Calculated properties

According to GGA-PBE, TaVB4 in Immm, no. 71 has an enthalpy of formation of -0.68 eV per atom.
At the GGA-PBEsol level, InGa3Al4O12 in R3, no. 146 shows a calculated VBM–CBM gap of 3.45 eV.
At the GGA-PBEsol level, Ti4VN5 in Immm shows an enthalpy of formation of -1.81 eV per atom.
At the LAK level, InAlO3 in R-3c (remark: doubtful: it includes the strain energy of another functional's geometry) shows an enthalpy of formation of -2.56 eV per atom.
At the GGA-PBE level, Cd2Zn2Se3S in Fmm2, no. 42 shows a CBM effective mass of 0.08 m0.
According to optB88-vdW, a (001) film of MoPt2 (about 12 Å thick, with Ni for the outermost Pt) has a calculated VBM–CBM gap of 0.00 eV.
In the lab, bulk Al2O3 (θ, C2/m) shows a band gap of 7.4 eV. According to HSE06@PBE, the (110) surface plane of θ-alumina in C2/m, no. 12 (11.4 Å film) has a calculated VBM–CBM gap of 4.99 eV.
At the GGA-PBEsol level, W substituting for Re (site 3 of 3) in Re7B3 in P63mc (7.14% W) shows a DOS within ~0.4 eV of EF of 0.506 states/eV per atom.
At the r²SCAN level, the (111) surface plane of cubic silver oxide (5.4 Å film) (remark: doubtful: it includes the strain energy of another functional's geometry) shows a surface energy of 0.65 J m⁻².
At the LDA level, neutral O at an interstitial site (O_i) in BaFe2Al9 in P6/mmm, no. 191 (24-atom cell, from the pure elements) (remark: doubtful: it includes the strain energy of another functional's geometry) shows a formation energy E_f of -1.96 eV.
According to GGA-PBE, Ge-site Fe (Fe_Ge) in magnesium germanium nitride in P3m1, no. 156 (under +2% of biaxial strain in the (0001) plane (on the ordered crystal's own axes), 1 in 9) has a total spin moment per cell of 4 μB and a highest spin magnetic moment among all atomic sites of 3.084 μB.
According to GGA-PBE, SiGe in R-3m has a volume per atom of 22.1 A^3/atom.